Calculated properties

Compound & Space group & System & measured & Method & Remark & Net magnetic moment [μB/atom] \\
\hline
Fe$_{3}$NiB$_{2}$ & No. 42 & (110) surface plane, 3.6 Å thick film & - & DFT-PBEsol & - & 1.16 \\
Fe$_{2}$Ni & No. 71 & - & - & DFT-PBEsol & - & 1.91 \\
awaruite (Ni$_{3}$Fe) & - & (111) surface plane, 4.1 Å thick film & - & BLYP & - & 1.19 \\
Ni$_{2}$MnAl & No. 123 & - & - & DFT-PBE & - & 1.06 \\
LiCo$_{3}$Fe$_{3}$Si$_{4}$ & No. 160 & - & - & DFT-PBE & - & 0.51 \\
MnCoBi$_{3}$Sb & No. 6 & - & - & DFT-PBEsol & - & 0.44 \\
AgTiGe & - & slab cut parallel to the (10$\bar{1}$0) plane, about 12 Å thick, orientation given in the ordered crystal's axes, with zinc in place of the outermost silver & - & DFT-r2SCAN & - & 0.22 \\
CoPd & C2/m & - & CoPd (phase not stated): saturation moment per atom = 1.16 μB & DFT-PBEsol & - & 1.11 \\
CoNiCu & No. 107 & (110) surface plane, 7.1 Å thick film & - & DFT-PBEsol & - & 0.79 \\
CoFe & - & slab cut parallel to the (110) plane, approximately 8 Å thick & - & DFT-PBE & - & 2.23 \\
MnRh2O4 & Fd-3m & - & - & DFT-r2SCAN & not the ground state & 0.71 \\
GdInO$_{3}$ & No. 12 & - & - & DFT-PBEsol & - & 1.40 \\
Mn$_{3}$Sn & - & slab cut parallel to the (0001) plane, thickness of about 8 Å, with substitution of the outermost Mn by Fe & - & DFT-r2SCAN & - & 1.99 \\
TiNbO$_{4}$ & No. 119 & (100) surface plane, 5.9 Å thick film & - & r2SCAN+rVV10 & - & 0.04 \\
CoNiZrTiO$_{6}$ & No. 146 & - & - & DFT (LDA) & - & 0.50 \\
Fe$_{3}$Ni$_{2}$ & No. 12 & - & Fe0.6Ni0.4 (alloy, Fm-3m): saturation moment per atom = 1.82 μB & DFT (LDA) & - & 1.81 \\